DFT results

MACE-MPA-0 (machine-learned potential) run on TaSi4C5 (space group #156) finished: softest optical mode frequency at q = 0 (negative if unstable) = 78.57 1/cm
PET-MAD-S 1.6 (machine-learned potential) run on Cd2Mg2STe3 (space group P3m1) finished: softest optical mode frequency at q = 0 (negative if unstable) = 24.26 1/cm
r²SCAN run on GaAl3P2Sb2 (space group #115), +2% uniaxial strain along [001], other dimensions held finished: softest optical mode frequency at q = 0 (negative if unstable) = 59.49 1/cm
PBEsol run on Rh2ZnAl (space group #123) finished: softest optical mode frequency at q = 0 (negative if unstable) = 141.1 1/cm